Computed values

When HfY₃As₄ in Cmmm is calculated with DFT-r2SCAN, the average Bader volume per Y atom is 15.3 Å³, the average Bader volume per Hf atom is 14.9 Å³ and the average Bader volume per As atom is 31.1 Å³.
We ran r²SCAN+U on Fe₁₀OF₁₉ in P1 and found that its average Bader volume per Fe atom is 9.6 Å³, its average Bader volume per O atom is 14.3 Å³ and its average Bader volume per F atom is 13.3 Å³.
When AuRhCa₂ in P4/mmm is calculated with DFT-r2SCAN, the average Bader volume per Ca atom is 13.2 Å³, the average Bader volume per Rh atom is 28.7 Å³ and the average Bader volume per Au atom is 31.1 Å³.
When Bi₅Au₃Ba₂ in Ibam is calculated with r²SCAN+rVV10, the average Bader volume per Ba atom is 29.6 Å³, the average Bader volume per Au atom is 28.6 Å³ and the average Bader volume per Bi atom is 32.5 Å³.
When Ta₄CN in C2/m is calculated with DFT-r2SCAN, the average Bader volume per Ta atom is 15.1 Å³, the average Bader volume per C atom is 10.9 Å³ and the average Bader volume per N atom is 10.1 Å³.
When C₁₆H₂₂N₂O₂₀P₄Zn₃ in P-1 is calculated with r²SCAN+rVV10, the average Bader volume per N atom is 13.8 Å³, the average Bader volume per H atom is 4.0 Å³, the average Bader volume per Zn atom is 9.6 Å³, the average Bader volume per C atom is 9.2 Å³, the average Bader volume per P atom is 3.5 Å³ and the average Bader volume per O atom is 16.3 Å³.
When MoTi₂Ge in P4/mmm is calculated with DFT-r2SCAN, the average Bader volume per Ti atom is 10.5 Å³, the average Bader volume per Mo atom is 20.2 Å³ and the average Bader volume per Ge atom is 20.3 Å³.
We ran DFT-r2SCAN on Ag₃TeSe in R32 and found that its average Bader volume per Ag atom is 20.0 Å³, its average Bader volume per Te atom is 31.4 Å³ and its average Bader volume per Se atom is 26.8 Å³.
When InCdNaBr₄ in P2₁/m is calculated with r²SCAN+rVV10, the average Bader volume per Na atom is 10.5 Å³, the average Bader volume per Cd atom is 19.9 Å³, the average Bader volume per In atom is 30.9 Å³ and the average Bader volume per Br atom is 39.8 Å³.
When AgZn2 in Fd-3m is calculated with DFT-r2SCAN, the average Bader volume per Ag atom is 18.2 Å³ and the average Bader volume per Zn atom is 13.3 Å³.
We ran r²SCAN+rVV10 on ScAc₂K₃S₆ in C2/m and found that its average Bader volume per K atom is 21.6 Å³, its average Bader volume per Sc atom is 10.8 Å³, its average Bader volume per Ac atom is 24.8 Å³ and its average Bader volume per S atom is 35.3 Å³.
When high-temperature Ir₂LaSi₂ is calculated with DFT-r2SCAN, the average Bader volume per La atom is 19.2 Å³, the average Bader volume per Ir atom is 22.8 Å³ and the average Bader volume per Si atom is 11.6 Å³.